Task: estimate the PBE+D3(BJ) result for an isolated sheet of ordered Sb2S1.5Te1.5 (space group Cm, no. 8) (1 monolayer) (remark: doubtful).
Answer: E_vac − E_CBM 3.98 eV

Task: estimate the PBEsol+D3(BJ) result for an isolated sheet of ordered GaTe0.25Se0.75 (space group P2/m, no. 10) (number of layers: 2).
Answer: E_vac − E_CBM 4.06 eV

Task: estimate the HSEsol result for a (11-20) slab of bismuth (roughly 12 Å in thickness, outermost Bi sites occupied by Sb) (remark: doubtful: the step to a band edge, which was taken from another method's bands, may not hold here).
Answer: E_vac − E_CBM 4.75 eV

Q: What does HSE06@PBE give for the (10-10) surface plane of wurtzite zinc selenide (slab thickness = 10.3 Å)?
A: The E_vac − E_CBM is 3.57 eV.
Measurements on ZnSe (F-43m) find an electron affinity of 4.09 eV (approximate value).